{"compound": "Si₂Cl₆* → SiCl₂SiCl₃* + Cl* step on the Si-terminated IrSi(011) slab (axes b < a < c)", "method": "RPBE//rev-vdW-DF2", "remark": "the reactant is unbound in this method, so this means little", "barrier height from the adsorbed reactant to the transition state [eV]": 1.11}